(0001)-oriented Mg3Hf3Zr surface (P63/m, No. 176), 12.3 Å thick film / r2SCAN meta-GGA / density of states within about 0.2 eV of the Fermi energy 0.901 states/eV per atom